DFT results

compound  system  method  remark  ionization potential [eV]
Ga4TeSeS2  sheet, +1% biaxial strain in its plane  PBEsol  doubtful  5.7
GeTe  sheet, -3% biaxial strain in its plane  HSE06@PBE  -  3.6
PbSe (lead selenide)  sheet  WC  -  4.5
Bi2SeS2  sheet  PBEsol  -  5.2
Mo2Se2STe  sheet  rSCAN  doubtful  5.1
ordered Cd0.5Zn0.5I2  sheet  PBE  -  6.3
GeSb2Te4 (GST124)  sheet, uniaxial strain of +2% parallel to the shortest primitive vector  RPBE  -  4.7
Sn2PtS2Se4  sheet, +3.2% biaxial strain in its plane  optB86b-vdW  doubtful  6.1
GeCrTe3  sheet  PW91  -  5.0
InTe (indium monotelluride)  sheet  r²SCAN  -  5.2
MoSSe  sheet, -0.75% in-plane uniaxial strain perpendicular to the shortest lattice vector  r²SCAN+rVV10  doubtful  6.2
VReS4  sheet, on the lattice of MoReS4  PBE  -  5.6
AgBr  sheet, on the lattice of AgI  r²SCAN+D3(BJ)  -  6.6
ZrTiSnSe6  sheet  r²SCAN+rVV10  -  6.0
GeSb2S4  sheet  LDA  doubtful  6.3
In4Te2SeS  sheet  HSE06@PBE  doubtful  5.7
CdPb3O4  sheet  HSE06@PBE  doubtful  5.3
In3Ga3Se4Te2  sheet  rev-vdW-DF2  -  5.9
InSe  sheet  PBE  -  5.4
Hf2TiSnS8  sheet, +0.8% biaxial strain in its plane  HSE06  -  6.9
CdMnCl4  sheet  PBE+U  -  7.3
BiSbSe3  sheet, +2.4% biaxial strain in its plane  PBE  -  5.9
BiSbTe3  sheet  HSE06@PBE  -  5.3
BiScSe2Te  sheet  PBEsol  -  6.0
ordered PbS0.5Se0.5  sheet  MS2  doubtful  4.4
CdMgBr4  sheet  HSE06  -  8.1
ordered WS1.5Se0.5  sheet  PBEsol  doubtful  5.4
SnPtSe4  sheet, strained +1.2% along both in-plane axes  rev-vdW-DF2  -  5.7
ZnCl2 (zinc chloride)  sheet  HSEsol  -  8.8
LaOBiS2  sheet, strained -0.8% along both in-plane axes  HSE06@PBE  -  5.5
ordered W0.5Mo0.5O3  sheet, strained -0.75% along both in-plane axes  PBE  doubtful  8.1
HfTiS6  sheet, +2% biaxial strain in its plane  HSE06  doubtful  6.4